DFT results

Sn3 cluster on Ir(111), lowest-energy flat-lying configuration
functional: r²SCAN+rVV10
min. d(Sn–Sn), intracluster: 3.36 Å
shortest distance to a surface Ir atom: 2.66 Å
overall charge state of the cluster from Bader charge analysis: 1.77 e
cluster-projected net spin moment, Hirshfeld scheme: 0.0 μB
E_adh, frozen free-cluster reference (positive = bound): 11.75 eV

Sn5 cluster on Rh(111), lowest-energy flat-lying configuration
functional: GGA-PBEsol
min. d(Sn–Sn), intracluster: 3.19 Å
shortest distance to a surface Rh atom: 2.59 Å
overall charge state of the cluster from Bader charge analysis: 2.19 e
cluster-projected net spin moment, Hirshfeld scheme: 0.0 μB
E_adh, frozen free-cluster reference (positive = bound): 16.43 eV

Sn_3/O-TiN(111) (full O layer on the next N sites), lowest-energy flat-lying configuration
functional: r²SCAN+rVV10
remark: an idealized termination
min. d(Sn–Sn), intracluster: 2.99 Å
shortest distance to a surface O atom: 2.15 Å
overall charge state of the cluster from Bader charge analysis: 2.24 e
cluster-projected net spin moment, Hirshfeld scheme: 0.7 μB
E_adh, frozen free-cluster reference (positive = bound): 3.66 eV

a 5-atom Sn cluster on monolayer 1T-HfS2, lowest flat-lying form
functional: r²SCAN+rVV10
min. d(Sn–Sn), intracluster: 2.98 Å
shortest distance to a surface S atom: 2.52 Å
overall charge state of the cluster from Bader charge analysis: 1.56 e
cluster-projected net spin moment, Hirshfeld scheme: 0.6 μB
E_adh, frozen free-cluster reference (positive = bound): 2.19 eV